Simulation summary

According to HISS, an O vacancy with added H near the interface of SiO2 on Si0.75Ge0.25(001) strained to Si (0.4 Å into the amorphous SiO2 from interface 1) (remark: one site in one model; not checked against measurements) has a binding energy Eb referenced to an isolated H atom, positive for a bound state, with the defect charge unchanged at +1 of 4.58 eV and a binding energy relative to an isolated H atom (positive if bound) with the Fermi level at the valence band maximum of Si0.75Ge0.25 of 1.98 eV.